| Crystal | Symmetry | Case | Theory | Remark | Formation energy [eV] |
|---|---|---|---|---|---|
| MgNiZn₁₁ | No. 2 | neutral vacant zinc site (next to 2 Mg, 1 Ni and 9 Zn), relative to the pure elements, supercell of 26 atoms | PBEsol | - | 0.48 |
| Ge₅Si₇ | No. 115 | neutral germanium self-interstitial, supercell size: 48 atoms, chemical potential limit: Ge-rich | HSE06 | doubtful: it includes the strain energy of another functional's geometry | 4.59 |
| Mo10Si5P | C2 | neutral Si vacancy (next to 10 Mo), 32-atom cell, from the pure elements | r2SCAN+D3(BJ)-ATM | - | 3.02 |
| In₂ZnZr₃ | No. 123 | neutral vacant zinc site, relative to the pure elements, supercell of 24 atoms | optPBE-vdW | doubtful: it includes the strain energy of another functional's geometry | 1.91 |